With r2SCAN, we obtain for Ba4Hf3TiO12 (Amm2) (at 300 kelvin) a lattice thermal conductivity along the a axis within a single 100 nm grain of 3.2 W m⁻¹ K⁻¹, a phonon thermal conductivity in the b direction inside one 100 nm grain of 5.0 W m⁻¹ K⁻¹ and a lattice thermal conductivity along the c axis within a single 100 nm grain of 4.8 W m⁻¹ K⁻¹.
Calculations on AgSiBO4 (I-4) (at 300 K) with r2SCAN yield a lattice thermal conductivity along the a axis within a single 100 nm grain of 6.1 W m⁻¹ K⁻¹, a phonon thermal conductivity in the b direction inside one 100 nm grain of 6.1 W m⁻¹ K⁻¹ and a lattice thermal conductivity along the c axis within a single 100 nm grain of 4.7 W m⁻¹ K⁻¹.
Calculations on InCrF6 (R-3) (at 300 kelvin) with r2SCAN+U yield a lattice thermal conductivity along the a axis within a single 100 nm grain of 4.0 W m⁻¹ K⁻¹, a phonon thermal conductivity in the b direction inside one 100 nm grain of 4.0 W m⁻¹ K⁻¹ and a lattice thermal conductivity along the c axis within a single 100 nm grain of 5.6 W m⁻¹ K⁻¹.
Calculations on BaTb2NiO5 (Immm) (at 300 kelvin) with r2SCAN+U yield a lattice thermal conductivity along the a axis within a single 100 nm grain of 3.4 W m⁻¹ K⁻¹, a phonon thermal conductivity in the b direction inside one 100 nm grain of 2.7 W m⁻¹ K⁻¹ and a lattice thermal conductivity along the c axis within a single 100 nm grain of 2.0 W m⁻¹ K⁻¹.
Calculations on Ga2AlTe3 (C2/m) (at 600 kelvin) with r2SCAN+rVV10 yield a lattice thermal conductivity along the a axis within a single 100 nm grain of 0.62 W m⁻¹ K⁻¹, a phonon thermal conductivity in the b direction inside one 100 nm grain of 3.4 W m⁻¹ K⁻¹ and a lattice thermal conductivity along the c axis within a single 100 nm grain of 0.83 W m⁻¹ K⁻¹.
With r2SCAN+rVV10, we obtain for Sr2ZnBiAs (Cmc21) (at 600 kelvin) a lattice thermal conductivity along the a axis within a single 100 nm grain of 0.92 W m⁻¹ K⁻¹, a phonon thermal conductivity in the b direction inside one 100 nm grain of 0.44 W m⁻¹ K⁻¹ and a lattice thermal conductivity along the c axis within a single 100 nm grain of 0.52 W m⁻¹ K⁻¹.
Calculations on MgMnTiS4 (Imma) (at 300 K) with r2SCAN (remark: metallic, and in good metals electrons carry most of the heat; the lattice part leaves out scattering by electrons, so may be too high) yield a lattice thermal conductivity along the a axis within a single 100 nm grain of 2.1 W m⁻¹ K⁻¹, a phonon thermal conductivity in the b direction inside one 100 nm grain of 1.7 W m⁻¹ K⁻¹ and a lattice thermal conductivity along the c axis within a single 100 nm grain of 1.8 W m⁻¹ K⁻¹.
With r2SCAN, we obtain for CaLa2ZrO6 (R3) (at 600 kelvin) a lattice thermal conductivity along the a axis within a single 100 nm grain of 1.9 W m⁻¹ K⁻¹, a phonon thermal conductivity in the b direction inside one 100 nm grain of 1.9 W m⁻¹ K⁻¹ and a lattice thermal conductivity along the c axis within a single 100 nm grain of 1.6 W m⁻¹ K⁻¹.
Calculations on InAl2CrS6 (C2/c) (at 300 kelvin) with r2SCAN yield a lattice thermal conductivity along the a axis within a single 100 nm grain of 2.0 W m⁻¹ K⁻¹, a phonon thermal conductivity in the b direction inside one 100 nm grain of 2.0 W m⁻¹ K⁻¹ and a lattice thermal conductivity along the c axis within a single 100 nm grain of 2.7 W m⁻¹ K⁻¹.
With r2SCAN+rVV10, we obtain for ordered Ba0.75Ca0.25Se (Cmmm) (at 300 kelvin) a lattice thermal conductivity along the a axis within a single 100 nm grain of 2.2 W m⁻¹ K⁻¹, a phonon thermal conductivity in the b direction inside one 100 nm grain of 1.9 W m⁻¹ K⁻¹ and a lattice thermal conductivity along the c axis within a single 100 nm grain of 2.5 W m⁻¹ K⁻¹.
With r2SCAN, we obtain for Ca2ScOsO6 (P21/c) (at 300 K) a lattice thermal conductivity along the a axis within a single 100 nm grain of 4.3 W m⁻¹ K⁻¹, a phonon thermal conductivity in the b direction inside one 100 nm grain of 4.4 W m⁻¹ K⁻¹ and a lattice thermal conductivity along the c axis within a single 100 nm grain of 4.6 W m⁻¹ K⁻¹.
Calculations on FeSn(BO3)2 (P-1) (at 600 kelvin) with r2SCAN+U yield a lattice thermal conductivity along the a axis within a single 100 nm grain of 5.8 W m⁻¹ K⁻¹, a phonon thermal conductivity in the b direction inside one 100 nm grain of 5.5 W m⁻¹ K⁻¹ and a lattice thermal conductivity along the c axis within a single 100 nm grain of 3.9 W m⁻¹ K⁻¹.